Computed values

1. Cd3Dy (I4/mmm), -1.2% [110] uniaxial strain: PBEsol net magnetization 0.00 μB per atom
2. Ti2Fe2In (P4/mbm): PBEsol net magnetization 0.50 μB per atom
3. TiMoReS6 (P3m1): rVV10 net magnetization 0.06 μB per atom
4. CoPt2Cu3 (Pmmm), +1.5% biaxial strain parallel to (001), zero out-of-plane strain: HSE06 net magnetization 0.45 μB per atom
5. Nb2RuIrO8 (Imm2), +1.5% biaxial strain in the (001) plane, other dimensions held: LDA net magnetization 0.05 μB per atom
6. PtFe4Ni3 (C2), +1.5% uniaxial strain along [100]: PBEsol net magnetization 1.59 μB per atom
7. inverse spinel magnesium ferrite (Imma): vdW-DF-cx net magnetization 0.01 μB per atom; vs experimental value: MgFe2O4 (spinel, Fd-3m): saturation moment per atom 0.157 μB (0 K)
8. Sc3Cu4 (I4/mmm): r2SCAN net magnetization 0.15 μB per atom
9. V2Ti2O7 (Fd-3m): BLYP net magnetization 0.36 μB per atom
10. BaInVF6 (P3m1), moments aligned in the same direction: PBEsol net magnetization 0.22 μB per atom
11. Ca2CrO3I (P4/nmm), in the Ca2CrO3Br lattice: HSE12 net magnetization 0.43 μB per atom
12. CoRu2Ni (P4/mmm): PBEsol (remark: doubtful) net magnetization 0.28 μB per atom
13. MnFe5PtPd (Amm2): GAM (remark: doubtful: it relaxed to a cell whose proportions differ from the given one's by over 8%) net magnetization 2.44 μB per atom
14. SrAgCoF6 (Cc): r2SCAN net magnetization 0.44 μB per atom
15. Gd2Zn2Cu (C2/m): vdW-DF-cx+U net magnetization 3.02 μB per atom
16. CsInVCl6 (P312), UUDD spin arrangement: LDA+U net magnetization 0.00 μB per atom